Simulation summary

When the point defect Au_Si in quartz (SiO2) in P3_221, trigonal (charge 0, spin 1/2, about C1 symmetry, nucleus: Au with 4 O at 1.88 to 1.92 Å, part of the defect, 1.88 Å from the atom with the most spin) is calculated with HSE06 (remark: transition-metal guests' couplings missed their lab check; the orbital term is left out, and may be large), the ¹⁹⁷Au hyperfine A-tensor eigenvalue closest to zero is -52.9 MHz, the ¹⁹⁷Au principal hyperfine coupling constant of intermediate magnitude is -67.1 MHz, the ¹⁹⁷Au principal hyperfine coupling constant of largest magnitude is -105 MHz and the core-polarization part of the isotropic ¹⁹⁷Au hyperfine coupling is -46.3 MHz.
When the Au_Si–H_i complex in diamond cubic Si (charge 0, spin 1, about Cs symmetry, nucleus: Au with 1 H at 1.71 Å and 4 Si at 2.36 to 2.55 Å, part of the defect and with the most spin) is calculated with HSE06 (remark: transition-metal guests' couplings missed their lab check; the ground state is unsure; the orbital term is left out, and may be large), the ¹⁹⁷Au hyperfine A-tensor eigenvalue closest to zero is -22.3 MHz, the ¹⁹⁷Au principal hyperfine coupling constant of intermediate magnitude is -23.9 MHz, the ¹⁹⁷Au principal hyperfine coupling constant of largest magnitude is -50.2 MHz and the core-polarization part of the isotropic ¹⁹⁷Au hyperfine coupling is -3.56 MHz.